DFT results

Task: estimate the AM05 result for BaSr2La4O9 (R3, no. 146) (remark: doubtful: it includes the strain energy of another functional's geometry).
Answer: energy of mixing from Ba3La4O9 and Sr3La4O9 in the R3 structure -0.448 meV/atom